r²SCAN+rVV10 predicts that the (2-1-13) facet of Ag3SnTe3 (R-3) has a surface energy γ of 0.38 J/m².